r²SCAN gives Ag3Ti4Zr2 (I4/mmm, tetragonal) a cell volume per atom of 18.4 Å3/atom.
r²SCAN+rVV10 predicts that W3O4Cl8 (P1) has a cell volume per atom of 22.1 Å3/atom.